Calculated properties

Calculations on a Ga atom (neighbours O at 1.90, 1.93 and 1.99 Å; H at 1.51 Å; nearest metal Ga at 2.94 Å; 1.51 Å from the defect) at an O vacancy holding one H (charge +1; as H on metal; the missing O was bonded to 3 Ga; nearest metals Ga at 1.6 Å, Ga at 2.8 Å, Ga at 3.0 Å, Ga at 3.1 Å and Ga at 3.3 Å) in glassy Ga₂O₃ with r2SCAN meta-GGA (remark: not checked against measurements; a learned potential made the glass; without the cell's charged background, about 0.2 eV higher per unit of positive charge; with the core hole its sign may differ) yield an initial-state Ga 1s binding-energy shift (relative to its element's mean in the defect-free film) of 0.44 eV and an initial-state Ga 1s binding-energy shift (relative to the same atom without the defect) of 0.17 eV.
Calculations on a Ga atom (bonded to 4 O; 3.14 Å from the defect) at an O vacancy (charge +2; the missing O was bonded to 3 Ga; nearest metals Ga at 2.1 Å, Ga at 2.5 Å, Ga at 2.8 Å, Ga at 3.1 Å and Ga at 3.2 Å) in amorphous In-Ga mixed oxide with a molar In-to-Ga ratio of 1:5 with r2SCAN meta-GGA (remark: not checked against measurements; a learned potential made the glass; without the cell's charged background, about 0.2 eV higher per unit of positive charge; with the core hole its sign may differ) yield an initial-state Ga 1s binding-energy shift (relative to its element's mean in the defect-free film) of 0.25 eV and an initial-state Ga 1s binding-energy shift (relative to the same atom without the defect) of 0.17 eV.
With r2SCAN meta-GGA, we obtain for a Ga atom (bonded to 4 O; 2.68 Å from the defect) at interstitial H (charge +1; as a hydroxyl; nearest metals Zn at 2.4 Å, Zn at 2.4 Å, In at 2.5 Å, In at 2.6 Å and Ga at 2.7 Å) in amorphous 2:1:2 indium-gallium-zinc oxide (remark: not checked against measurements; a learned potential made the glass; without the cell's charged background, about 0.2 eV higher per unit of positive charge; with the core hole its sign may differ) an initial-state Ga 1s binding-energy shift (relative to its element's mean in the defect-free film) of 0.44 eV and an initial-state Ga 1s binding-energy shift (relative to the same atom without the defect) of 0.24 eV.
Calculations on a Ga atom (bonded to 4 O; to 5 O without the defect; 2.70 Å from the defect) at an O vacancy holding two H (charge +2; as one H on metal and a hydroxyl; the missing O was bonded to 2 In and 1 Ga; nearest metals Ga at 1.9 Å, In at 2.3 Å, In at 2.4 Å, In at 3.4 Å and Ga at 3.5 Å) in amorphous In-Ga mixed oxide with a molar In-to-Ga ratio of 1:2 with r2SCAN meta-GGA (remark: not checked against measurements; a learned potential made the glass; includes a lasting rearrangement of the glass; without the cell's charged background, about 0.2 eV higher per unit of positive charge; with the core hole its sign may differ) yield an initial-state Ga 1s binding-energy shift (relative to its element's mean in the defect-free film) of 0.21 eV and an initial-state Ga 1s binding-energy shift (relative to the same atom without the defect) of 0.11 eV.
With r2SCAN meta-GGA, we obtain for a Ga atom (neighbours O at 1.84, 1.85 and 1.93 Å; H at 1.71 Å; nearest metal Ga at 2.86 Å; 1.71 Å from the defect) at an O vacancy holding two H (charge +2; as one H on metal and a hydroxyl; the missing O was bonded to 2 Ga and 1 Zn; nearest metals Ga at 1.9 Å, Ga at 1.9 Å, Ga at 3.5 Å, Zn at 3.8 Å and Ga at 3.8 Å) in amorphous Ga-Zn mixed oxide with a molar Ga-to-Zn ratio of 1:1 (remark: not checked against measurements; a learned potential made the glass; includes a lasting rearrangement of the glass; without the cell's charged background, about 0.2 eV higher per unit of positive charge; with the core hole its sign may differ) an initial-state Ga 1s binding-energy shift (relative to its element's mean in the defect-free film) of 0.88 eV and an initial-state Ga 1s binding-energy shift (relative to the same atom without the defect) of 0.67 eV.
Calculations on a Ga atom (bonded to 4 O; 3.47 Å from the defect) at an O vacancy holding two H (charge +2; as one H on metal and a hydroxyl; the missing O was bonded to 1 Ga and 2 Zn; nearest metals Ga at 1.9 Å, Zn at 2.0 Å, Zn at 2.5 Å, Ga at 3.3 Å and Zn at 3.4 Å) in amorphous 1:1:2 indium-gallium-zinc oxide with r2SCAN meta-GGA (remark: not checked against measurements; a learned potential made the glass; without the cell's charged background, about 0.2 eV higher per unit of positive charge; with the core hole its sign may differ) yield an initial-state Ga 1s binding-energy shift (relative to its element's mean in the defect-free film) of 0.18 eV and an initial-state Ga 1s binding-energy shift (relative to the same atom without the defect) of 0.40 eV.
Calculations on a Ga atom (bonded to 4 O; 3.45 Å from the defect) at an O vacancy (charge +2; the missing O was bonded to 1 In and 2 Ga; nearest metals In at 2.4 Å, Ga at 2.9 Å, In at 3.3 Å, Ga at 3.4 Å and Ga at 3.5 Å) in amorphous In-Ga mixed oxide with a molar In-to-Ga ratio of 1:1 with r2SCAN meta-GGA (remark: not checked against measurements; a learned potential made the glass; includes a lasting rearrangement of the glass; without the cell's charged background, about 0.2 eV higher per unit of positive charge; with the core hole its sign may differ) yield an initial-state Ga 1s binding-energy shift (relative to its element's mean in the defect-free film) of 0.10 eV and an initial-state Ga 1s binding-energy shift (relative to the same atom without the defect) of 0.01 eV.
Calculations on a Ga atom (bonded to 4 O; 2.92 Å from the defect) at an O vacancy holding one H (charge +1; as H on metal; the missing O was bonded to 3 Ga; nearest metals Ga at 1.7 Å, Ga at 2.3 Å, Ga at 2.5 Å, Ga at 2.9 Å and Ga at 3.3 Å) in amorphous Ga-Zn mixed oxide with a molar Ga-to-Zn ratio of 5:1 with r2SCAN meta-GGA (remark: not checked against measurements; a learned potential made the glass; without the cell's charged background, about 0.2 eV higher per unit of positive charge; with the core hole its sign may differ) yield an initial-state Ga 1s binding-energy shift (relative to its element's mean in the defect-free film) of 0.01 eV and an initial-state Ga 1s binding-energy shift (relative to the same atom without the defect) of 0.07 eV.
Calculations on a Ga atom (bonded to 5 O; 3.32 Å from the defect) at an O vacancy holding one H (charge +1; as H on metal; the missing O was bonded to 2 Ga and 2 Zn; nearest metals Ga at 2.2 Å, Zn at 2.4 Å, Ga at 2.4 Å, Zn at 2.6 Å and Ga at 3.5 Å) in amorphous Ga-Zn mixed oxide with a molar Ga-to-Zn ratio of 2:1 with r2SCAN meta-GGA (remark: not checked against measurements; a learned potential made the glass; without the cell's charged background, about 0.2 eV higher per unit of positive charge; with the core hole its sign may differ) yield an initial-state Ga 1s binding-energy shift (relative to its element's mean in the defect-free film) of 0.10 eV and an initial-state Ga 1s binding-energy shift (relative to the same atom without the defect) of 0.02 eV.
Calculations on a Ga atom (bonded to 4 O; to 5 O without the defect; 3.93 Å from the defect) at interstitial H (charge -1; as a hydroxyl; nearest metals In at 2.6 Å, In at 2.7 Å, In at 2.7 Å, In at 2.8 Å and In at 2.9 Å) in amorphous 2:3:1 indium-gallium-zinc oxide with r2SCAN meta-GGA (remark: not checked against measurements; a learned potential made the glass; it may ionize in a larger cell; metals trap two of the electrons, and in HSE06 such forms are almost never as stable as charge +1; includes a lasting rearrangement of the glass; without the cell's charged background, about 0.2 eV higher per unit of positive charge; with the core hole its sign may differ) yield an initial-state Ga 1s binding-energy shift (relative to its element's mean in the defect-free film) of 0.01 eV and an initial-state Ga 1s binding-energy shift (relative to the same atom without the defect) of 0.05 eV.
With r2SCAN meta-GGA, we obtain for a Ga atom (bonded to 4 O; 3.44 Å from the defect) at an O vacancy holding one H (charge -1; as H on metal; the missing O was bonded to 2 In, 1 Ga and 1 Zn; nearest metals Ga at 2.1 Å, In at 2.2 Å, Zn at 2.2 Å, In at 2.4 Å and Zn at 3.2 Å) in amorphous 1:3:2 indium-gallium-zinc oxide (remark: not checked against measurements; a learned potential made the glass; it may ionize in a larger cell; metals trap two of the electrons, and in HSE06 such forms are almost never as stable as charge +1; without the cell's charged background, about 0.2 eV higher per unit of positive charge; with the core hole its sign may differ) an initial-state Ga 1s binding-energy shift (relative to its element's mean in the defect-free film) of -0.09 eV and an initial-state Ga 1s binding-energy shift (relative to the same atom without the defect) of -0.10 eV.
Calculations on a Ga atom (bonded to 4 O; 2.35 Å from the defect) at interstitial H (charge -1; as a hydroxyl; nearest metals Ga at 2.3 Å, Ga at 2.4 Å, Ga at 2.6 Å, Ga at 2.7 Å and Ga at 2.8 Å) in amorphous 1:4:1 indium-gallium-zinc oxide with r2SCAN meta-GGA (remark: not checked against measurements; a learned potential made the glass; metals trap two of the electrons, and in HSE06 such forms are almost never as stable as charge +1; includes a lasting rearrangement of the glass; without the cell's charged background, about 0.2 eV higher per unit of positive charge; with the core hole its sign may differ) yield an initial-state Ga 1s binding-energy shift (relative to its element's mean in the defect-free film) of 0.48 eV and an initial-state Ga 1s binding-energy shift (relative to the same atom without the defect) of 0.08 eV.